Calculated properties

When an O atom (bonded to 3 In and 1 Zn; 2.52 Å from the defect) at an O vacancy (charge +2; the missing O was bonded to 3 In and 1 Ga; nearest metals Ga at 2.2 Å, In at 2.3 Å, In at 2.4 Å, In at 2.5 Å and Zn at 3.2 Å) in In-Ga-Zn oxide (amorphous, 3:1:2 metal atomic ratio) is calculated with r2SCAN meta-GGA (remark: such values missed their lab check; a learned potential made the glass), the ¹⁷O C_Q is 2.08 MHz and the ηQ is 0.77.

When an O atom (bonded to 1 In, 1 Ga and 2 Zn; to 1 In, 1 Ga and 1 Zn without the defect; 3.79 Å from the defect) at interstitial H (charge +1; as a hydroxyl; nearest metals Zn at 2.3 Å, Zn at 2.6 Å, Zn at 2.6 Å, Zn at 2.7 Å and Ga at 2.8 Å) in glassy InGaZnO₄ is calculated with r2SCAN meta-GGA (remark: such values missed their lab check; a learned potential made the glass), the ¹⁷O C_Q is 2.10 MHz and the ηQ is 0.54.